Calculations on V_As near the In0.5Ga0.5As/InP(001) interface, with the In0.5Ga0.5As pseudomorphic (distance into In0.5Ga0.5As from interface 1: 6.6 Å, first coordination shell of 2 Ga and 2 In) with HSE (remark: one site in one model; one charge is only metastable; the defect moves or rebonds away from this site; not converged with the cell's size; this method missed its lab check) yield a (-2/-3) charge transition level above the VBM of InP of 1.44 eV and an E_CBM(InP) − ε(-2/-3) of -0.12 eV. With HISS, we obtain for a P-site vacancy close to the Al2O3/InP(001) interface (In-terminated substrate) (site 2.0 Å inside InP from interface 1, where the upper (001) face of InP, terminated by cations, meets Al2O3, with 4 In nearest neighbours) (remark: one site in one model; includes a wider rearrangement of the stack; the same calculation in HSE06 missed its lab check) a (+3/+1) charge transition level above the VBM of InP of 0.14 eV. With TASK, we obtain for an O vacancy near the interface of HfO2 on In-terminated InP(001) (3.3 Å into the amorphous HfO2 from interface 1, the upper cation-terminated (001) face of InP against HfO2, at a site bonded to 4 Hf) (remark: one site in one model; one charge is only metastable; not converged with the cell's size; a lower structure may be missing; the same calculation in HSE06 missed its lab check) a (+2/+1) charge transition level above the VBM of InP of 5.17 eV and a (+2/0) charge transition level above the VBM of InP of 3.62 eV.